tetragonal AlCa2LiO4 (space group #121) by HSE => theoretical smallest direct gap 5.399 eV
trigonal BGa4N6Y (space group #156) by GW (G₀W₀@PBE) => theoretical smallest direct gap 2.701 eV